We ran r2SCAN+rVV10 on SnGeSe2 [P21/c] and found that its volumetric mass density is 5.688 g/cc, its nearest-neighbor distance averaged over all atoms is 2.611 angstrom, its lattice parameter a is 7.921 angstrom, its cell length b is 4.573 angstrom, its unit-cell edge length c is 11.26 angstrom and its lattice angle β of the conventional cell is 90.99 °.
We ran HSE03 on a Cl_Se center in hexagonal ordered ScSe0.5S0.5 [P63/mmc] (1 out of 8) and found that its DOS within ~0.4 eV of E_F is 0.357 states/eV per atom.